Calculated properties

Q: What does TASK give for a (110) film of InGaBi2 (about 13 Å thick (on the ordered crystal's own axes))?
A: The work function is 3.8 eV.

Q: What does HSE give for the (110) surface of tetragonal Co4NiIn5 [P4/mmm] (4.4-Å-thick slab)?
A: The work function is 4.2 eV.

Task: estimate the r2SCAN+D3(BJ) result for the (10-10) surface of rhombohedral Sc2BiSe [R-3m] (6.9-Å-thick slab).
Answer: work function 4.0 eV

Q: What does GGA-PBEsol give for a (110) film of TiRu2Ni3Al4 (about 8 Å thick, with Ag for the outermost Al)?
A: The work function is 4.8 eV.

Task: estimate the r²SCAN result for the (100) surface of tetragonal Rh3CuGa4 [I4/mmm] (10.1-Å-thick slab).
Answer: work function 4.8 eV

Task: estimate the HSE result for the (100) surface of tetragonal BaCuCrAs2 [I-4m2] (8.1-Å-thick slab).
Answer: work function 3.8 eV

Q: What does LDA give for a (10-10)-oriented film of Fe3Al (thickness ≈ 9 Å, indexed as {10-10} in the underlying hexagonal cell, Ru substituted for the outermost Fe)?
A: The work function is 4.8 eV.

Q: What does GGA-PBEsol give for the (100) surface of orthorhombic Tb2Co2Al [Immm] (4.0-Å-thick slab)?
A: The work function is 3.3 eV.

Q: What does GGA-PBEsol give for a (010)-oriented film of Nb3Pd (slab thickness ca. 9 Å, Miller indices {110} in the underlying cubic lattice, Cr substitution at the outermost Nb positions) (remark: doubtful)?
A: The work function is 4.2 eV.

Task: estimate the r2SCAN+SOC result for the (100) surface of monoclinic V7W2Mo2 [C2/m] (16.2-Å-thick slab).
Answer: work function 3.4 eV

Q: What does LDA+SOC give for I_S (site 2 of 3) in a sheet of MoVS3Se (16.7% I substitution) (remark: doubtful)?
A: The work function is 6.0 eV.

Q: What does r²SCAN give for a (110)-oriented film of TiRu2Si (≈15 Å thick, Si → Ge substitution at the outermost Si sites)?
A: The work function is 4.3 eV.

Q: What does r²SCAN give for the (11-20) surface of rhombohedral Hf6AlN [R-3] (12.4-Å-thick slab)?
A: The work function is 3.7 eV.

Q: What does r²SCAN give for the (10-10) surface of hexagonal Hf6PdGa2 [P-62m] (13.5-Å-thick slab)?
A: The work function is 4.1 eV.

Q: What does MS-PBEl give for the (110) surface of Heusler ZrPd2In (6.9-Å-thick slab)?
A: The work function is 3.8 eV.

Q: What does GAM give for the (11-20) surface of rhombohedral Sc5C [R-3m] (9.8-Å-thick slab)?
A: The work function is 3.1 eV.

Q: What does mBEEF give for the (100) surface of tetragonal Cu3In [I4/mmm] (7.6-Å-thick slab) (remark: doubtful)?
A: The work function is 4.5 eV.

Q: What does LDA give for the (101) surface of TiVAs [P4/nmm] (9.5 Å film)?
A: The work function is 3.4 eV.

Task: estimate the GGA-PBEsol result for the (001) surface of Ti6Ru5Ir [Immm] (19.4 Å film).
Answer: work function 4.5 eV

Q: What does GGA-PBEsol give for a (110)-oriented film of MgAgBi (≈12 Å thick, Ag → Au substitution at the outermost Ag sites)?
A: The work function is 4.1 eV.

Task: estimate the r²SCAN result for the (110) surface of orthorhombic In6AsSb5 [Amm2] (8.4-Å-thick slab) (remark: doubtful).
Answer: work function 4.2 eV

Task: estimate the GGA-PBEsol result for the (001) surface of orthorhombic Au5Cu6Zn [Immm] (17.7-Å-thick slab).
Answer: work function 4.9 eV

Task: estimate the r2SCAN+SOC result for the (110) surface of cubic ZrIr2Zn [Fm-3m] (4.4-Å-thick slab).
Answer: work function 4.2 eV

Task: estimate the HSEsol result for a (001)-oriented film of Au5Ag6Ga (film thickness ca. 12 Å, Miller indices {110} in the underlying tetragonal lattice, In substitution at the outermost Ag positions) (remark: doubtful).
Answer: work function 4.3 eV